We ran r2SCAN+rVV10 on r2SCAN geometries on an interstitial Y solute atom in organically modified silicate glass (SiCOH) with two methyl groups to every three Si (charge +1, Fermi level at mid-gap, mean over cells' lowest sites) (remark: not checked against measurements; the glass is a bond-switching model) and found that its formation energy with μ_Y = E(bulk Y) is -0.87 eV and its solution energy relative to an isolated Y atom is -5.20 eV.
When the etch step (*Si)2(*SiF)SiF + H(g) → (*Si)(*SiF)SiHF + *Si• (H• breaking the Si-Si back bond) on Si(100)-(2×1), with one F on each dimer atom (1.18 nm² cell) is calculated with HSE06-D3(BJ)//r2SCAN+rVV10 with a ωB97M-V cluster correction (remark: not checked against measurements), the ΔE_rxn (separated reactants → product) is -1.08 eV.
When CH3 adsorbed on Rh(111) precovered with 7.9 CH3 per nm² (1.01 nm² cell) is calculated with rev-vdW-DF2 (remark: the layer rearranges into a higher form than its reference, and a lower one may exist; the search may have missed a lower arrangement of the layer), the smallest bond length between C of the adsorbate and Rh of the surface is 2.10 Å and the longest intra-adsorbate C-H bond length is 1.10 Å.
When the gas-phase reaction SiCl3(NEtMe) → SiCl2(NEtMe) + Cl is calculated with a collision-limit estimate on PBE0-D3(BJ) (remark: not checked against measurements), the upper bound on log10(k∞/s⁻¹) at 200 °C is -32.3, the upper bound on log10(k∞/s⁻¹) at 300 °C is -23.6 and the upper bound on log10(k∞/s⁻¹) at 400 °C is -17.6.
When the band of the bend of NH bonded to two Si (the higher in wavenumber of 2 such; one mode per cell) at the reacting site before the step N-H* + SiMe3Cl → N-SiMe2Cl* + CH4 on β-Si3N4(0001) with 6.0 NH2/nm² and 6.0 NH/nm² (1.5 nm² cell) is calculated with rev-vdW-DF2 (remark: such values missed their lab check in r2SCAN+rVV10), the harmonic frequency ω is 1188 cm-1.
We ran r2SCAN+rVV10 on I on N's site in free-standing monolayer h-BN (remark: a lower bound, as the guest's own compounds aren't counted; not checked against measurements) and found that its E^f[D^0] at the B-rich limit, with solid I as the I reservoir is 3.40 eV and its E^f[D^0] at the N-rich limit, with solid I as the I reservoir is 6.09 eV.
We ran LAK ΔSCF on r2SCAN geometries on an O atom (neighbours Ga at 1.81 Å (which has 4 O), Zn at 1.91 Å (4 O), Zn at 1.94 Å (4 O); 3.72 Å from the defect) at an O vacancy holding one H (charge +1; as H on metal; the missing O was bonded to 2 Ga and 1 Zn; nearest metals Ga at 1.7 Å, Zn at 2.9 Å, Ga at 3.0 Å, Zn at 3.4 Å and Zn at 3.4 Å) in amorphous Ga-Zn-O with Ga:Zn = 1:2 (remark: not checked against measurements; a learned potential made the glass; without the cell's charged background, about 0.2 eV higher per unit of positive charge) and found that its core-electron binding energy shift ΔCEBE of O 1s from the O mean in the defect-free film is 0.14 eV.
We ran r2SCAN on an O atom (bonded to 3 In and 1 Zn; 2.84 Å from the defect) at interstitial H (charge -1; as H on metal; nearest metals In at 1.8 Å, In at 2.8 Å, Ga at 3.0 Å, Zn at 3.2 Å and In at 3.3 Å) in a-InGaZnO4 at a low density of 5.24 g/cm³ (remark: such values missed their lab check; a learned potential made the glass; usually not the lowest form at this charge; includes a lasting rearrangement of the glass; the sign means little, as η is near 1) and found that its ¹⁷O quadrupole coupling constant (C_Q) is 1.55 MHz and its electric field gradient asymmetry parameter is 0.91.